compound	symmetry	theory	average Bader volume of Al [Å3]	average Bader volume of Ac [Å3]	average Bader volume of F [Å3]
AcAlF6	R-3m	r²SCAN	3.0	19.8	12.5